First-principles data

DFT (r2SCAN) gives monoclinic TaHfNb2C2N2 (space group C2/m, monoclinic) a volume of 11.2 Å³/atom.